V6Si5 (space group Ibam), neutral V vacancy, site 8g at 0 0.31 0.25, V-rich
functional: r2SCAN meta-GGA
defect formation energy without geometry optimisation: 2.61 eV
variation of the total magnetic moment: -1.7 μB

YRhB4 (space group Pbam), neutral missing Rh atom (v_Rh), μ_Rh at the Rh-rich limit
functional: r2SCAN meta-GGA
defect formation energy without geometry optimisation: 2.62 eV
variation of the total magnetic moment: 0.0 μB

Li3FeN2 (space group Ibam), neutral missing N atom (v_N), μ_N at the N-rich limit
functional: r2SCAN meta-GGA
defect formation energy without geometry optimisation: 3.41 eV
variation of the total magnetic moment: 1 μB

Fe6AlSi (space group P4/mmm), neutral missing Si atom (v_Si), μ_Si at the Si-rich limit
functional: r2SCAN meta-GGA
defect formation energy without geometry optimisation: 2.83 eV
variation of the total magnetic moment: 0.9 μB